With PBEsol, we obtain for a (110)-oriented surface of Ti2NbRh3 [P4/mmm] (4.1-Å-thick slab) a work function of 4.29 eV.